DFT results

Crystal & Space group & Case & Theory & Calculated VBM–CBM gap [eV] \\
\hline
ordered GeSe0.375Te0.625 & Cm & -1.5% biaxial strain in the (001) plane & rev-vdW-DF2 & 0.33 \\
ordered AgAl0.5In0.5Te2 & I-4 & +0.8% biaxial strain in the (001) plane & AM05 & 0.66 \\
CoAg3 & P-6m2 & - & rSCAN & 0.00 \\
GeSSe & P3m1 & - & DFT-r2SCAN & 0.23 \\